HSE run on Cu2B2SSe3 [P1] finished: heat of formation = -0.29 eV per atom
SevenNet-l3i5 (machine-learned potential) run on Ru6Al5Si [Cmmm] finished: heat of formation = -0.72 eV per atom
r2SCAN+rVV10 run on CuAg2Sn4 [C2/m] finished: heat of formation = 0.06 eV per atom
vdW-DF-C09 run on Sn2MgO3 [P21/m] (remark: doubtful: it includes the strain energy of another functional's geometry) finished: heat of formation = -1.74 eV per atom
HSE run on Au3Ag7 [C2/m] finished: heat of formation = -0.05 eV per atom
HSE run on Rb2NaFeBr6 [Fm-3m] (remark: not the ground state) finished: heat of formation = -1.47 eV per atom
PET-OMat-S (machine-learned potential) run on TaNbCo5Ni [P4/mmm] finished: heat of formation = -0.22 eV per atom
OFR2 run on ScAuGa [P-6m2] finished: heat of formation = -0.78 eV per atom
GGA-PBEsol run on Ag2Cu5 [R-3m] finished: heat of formation = 0.10 eV per atom
HSE run on Zn5Cu [P4/mmm] (remark: doubtful: it includes the strain energy of another functional's geometry) finished: heat of formation = 0.02 eV per atom
BEEF-vdW run on BeHgCuSe3 [Imm2] (remark: doubtful: it includes the strain energy of another functional's geometry) finished: heat of formation = -0.24 eV per atom
r²SCAN run on C12H12Cl4CuN2 [P-1] (remark: doubtful: it includes the strain energy of another functional's geometry) finished: heat of formation = -0.24 eV per atom
rVV10 run on C12Br8N4S2 [C2/m] finished: heat of formation = 0.29 eV per atom
HSE run on HgZn4S3Se2 [Imm2] finished: heat of formation = -0.79 eV per atom
rSCAN run on KGaTe2 [I-42d] (remark: doubtful: it includes the strain energy of another functional's geometry) finished: heat of formation = -0.80 eV per atom
r²SCAN run on Ti8AgAuAl6 [I4/mmm] finished: heat of formation = -0.39 eV per atom
RPA@r2SCAN run on VCrCo6 [P-6m2] (remark: doubtful: it includes the strain energy of another functional's geometry) finished: heat of formation = 0.02 eV per atom
TM run on MoCo4Pt [F-43m] (remark: doubtful) finished: heat of formation = -0.03 eV per atom
r²SCAN run on RuNi3Cu2 [P3m1] (remark: doubtful: it includes the strain energy of another functional's geometry) finished: heat of formation = 0.12 eV per atom
GGA-PBEsol run on Hf3MoCo2Ge3 [Amm2] finished: heat of formation = -0.66 eV per atom
HSE run on SrCo3 [R-3m] finished: heat of formation = 0.01 eV per atom
rMS-RPBEl run on Be2Zn2TeS3 [Cm] (remark: doubtful: it includes the strain energy of another functional's geometry) finished: heat of formation = -0.62 eV per atom
r2SCAN+rVV10 run on Co2Ag2Cu3 [I4mm] (remark: doubtful: it includes the strain energy of another functional's geometry) finished: heat of formation = 0.24 eV per atom
HSE run on HfMoNb [I4mm] (remark: doubtful: it includes the strain energy of another functional's geometry) finished: heat of formation = -0.04 eV per atom
DFT-LDA run on MnPtTe [R3m] (remark: doubtful: it includes the strain energy of another functional's geometry) finished: heat of formation = 0.06 eV per atom
vdW-DF2 run on Ag2NiCu2Al5 [Cm] (remark: doubtful: it includes the strain energy of another functional's geometry) finished: heat of formation = -0.15 eV per atom
rMS-RPBEl run on Cu2Ag [I4/mmm] finished: heat of formation = 0.08 eV per atom
MACE-MPA-0 (machine-learned potential) run on TiPt4Cu [F-43m] finished: heat of formation = -0.23 eV per atom
MACE-MPA-0 (machine-learned potential) run on PbGeSO6 [P312] finished: heat of formation = -1.31 eV per atom
rVV10 run on CdSn3O4 [I4mm] finished: heat of formation = -1.30 eV per atom
r2SCAN+D3(BJ) run on Ti2Sn2S5Se3 [P3m1] finished: heat of formation = -0.97 eV per atom
DFT-LDA run on TiPt2Al [P4/mmm] (remark: doubtful: it includes the strain energy of another functional's geometry) finished: heat of formation = -0.98 eV per atom